With r2SCAN with HSE06 band edges, we obtain for a substitutional potassium impurity at the barium site in Ba2YTaO6 (space group I4/m, No. 87) a N_unpaired (q = +1) of 0.00, a N_unpaired (q = 0) of 1 and a N_unpaired (q = -1) of 0.00.